DFT results

r2SCAN on HSE06 geometries gives Ti_{Ga} in zinc-blende AsGa (F4̄3m, cubic) (charge state 0, S = 1/2, approximately D2d symmetry) a total spin-up minus spin-down population of the As atoms of -0.03 electrons, a total spin-up minus spin-down population of the Ga atoms of 0.07 electrons and a total spin-up minus spin-down population of the Ti atoms of 0.96 electrons. HSE gives the As_{N}-Hᵢ associate in wurtzite GaN (P6₃mc, hexagonal) (0 charge state, S = 1/2, symmetry close to Cs) (remark: this charge is never the stable one) a total spin-up minus spin-down population of the As atoms of 0.01 electrons, a total spin-up minus spin-down population of the Ga atoms of 0.33 electrons, a total spin-up minus spin-down population of the H atoms of 0.24 electrons and a total spin-up minus spin-down population of the N atoms of 0.43 electrons.